Computed values

DFT (r2SCAN) gives Na2MgMoO5 (space group P4/nmm) a first-step Mg extraction capacity of 218 mAh/g and a specific capacity for the first step of reduction by magnesium of 327 mAh/g.